Computed values

crystal & space group & method & isotropic shear modulus μ (Hill approximation) [GPa] & E_VRH [GPa] & elastic constant C11 [GPa] & elastic constant C12 [GPa] & elastic constant C44 [GPa] & νH \\
\hline
MgHf3O4 & Pm-3m & MACE-MPA-0 (machine-learned potential) & 43.25 & 124.2 & 459.4 & 257.8 & 22.52 & 0.436 \\